Calculated properties

Formula; Symmetry; System; experiment; Theory; Remark; Result
palladium nickel germanide PdNi3Ge4; Pm; +2% uniaxial strain parallel to [010]; -; SevenNet-0 (machine-learned potential); -; volume 14.4 Å³/atom
Fe2PtPdNi8; P2/m; +1% biaxial strain in the (001) plane; -; DFT-PBE; -; net magnetic moment 0.96 μB/atom
iron platinum boride FePtB; Fmmm; -; -; DFT (LDA); -; "density of states within about 0.2 eV of the Fermi level 0.757 states/eV per atom; spin polarisation near the Fermi level -35.64 %; largest spin moment on one atom 2.192 μB"
SrMnPb2 intermetallic; P4/nmm; -; -; DFT-PBE; -; volume 31.0 Å³/atom
zinc silicon nitride (ZnSiN2); P3m1; (0001) in-plane biaxial strain of +2.4%; -; DFT-PBE; -; strain normal to the (0001) plane -0.991 %
ReMoS2Se2; P3m1; -; -; SCAN; doubtful: it includes the strain energy of another functional's geometry; formation energy -0.46 eV/atom
Ruddlesden-Popper Ba2ZrO4; I4/mmm; -; -; DFT (r2SCAN); -; calculated band gap 3.64 eV
In2GeSiO7; Cm; -; -; SCAN; doubtful: it includes the strain energy of another functional's geometry; formation energy -2.19 eV/atom
silver plumbite (Ag2PbO2); C2/c; (001) in-plane biaxial strain of -3%; -; DFT (r2SCAN); -; "longest distance from Ag to its first shell of neighbours 2.098 Å; strain normal to the (001) plane 3.234 %"
indium gallium aluminum selenide In2GaAlSe6; R3; -; -; SevenNet-0 (machine-learned potential); -; volume 24.2 Å³/atom
CaZrIr6Si4; P6/mmm; -; -; DFT-PBEsol; -; density of states within about 0.4 eV of the Fermi level 0.355 states/eV per atom
B1 hafnium nitride; -; -; -; DFT-PBEsol; without LO-TO splitting; highest zone-center phonon frequency 511 cm-1
rock-salt LaAs; Fm-3m; -; -; PET-OMAD-S (machine-learned potential); without LO-TO splitting; highest zone-center phonon frequency 110 cm-1
strontium niobium oxide SrNbO3; P4/mbm; -; -; DFT-PBEsol; -; formation energy -2.96 eV/atom
niobium tungsten telluride NbW3Te8; P-6m2; -; -; DFT (LDA); doubtful: it includes the strain energy of another functional's geometry; formation energy -0.17 eV/atom
Mn2PCl; Cm; -; -; DFT-PBE; -; formation energy -0.44 eV/atom
Sr2ZrGeO6; Fm-3m; on the lattice of Sr2ZrSnO6; -; DFT-PBEsol; -; calculated band gap 3.31 eV
zirconium disulfide (ZrS2); P21/c; -; ZrS2 (phase not stated): band gap = 1.68 eV (indirect); DFT (LDA); -; calculated band gap 0.39 eV
Hf4CN2; Cmme; (001) in-plane biaxial strain of -1.6%; -; DFT-PBEsol; -; "lattice constant a 6.287 Å; lattice constant b 8.948 Å; lattice constant c 6.472 Å; density 13.76 g/cm³; mean distance to the nearest neighbour 2.198 Å; shortest distance from C to its first shell of neighbours 2.237 Å"
Cu2Mn2AsP; P4mm; -; -; PW91; not the ground state; "density of states within about 0.2 eV of the Fermi level 0.632 states/eV per atom; spin polarisation near the Fermi level -16.58 %; largest spin moment on one atom 2.440 μB"
scandium lutetium oxide ScLuO3; R3; -; -; RPBE; doubtful: it includes the strain energy of another functional's geometry; formation energy -3.30 eV/atom
chromium(III) chloride (CrCl3); -; freestanding sheet, under an in-plane biaxial strain of -1.5%; -; hybrid DFT (HSE06); -; electron affinity 4.29 eV
gallium aluminum phosphide GaAl6P7; R3m; -; -; DFT-PBE; doubtful: it includes the strain energy of another functional's geometry; formation energy -0.61 eV/atom
ScBCO; -; freestanding sheet; -; GLLB-SC; -; hole mass (harmonic mean over directions) 0.502 m_e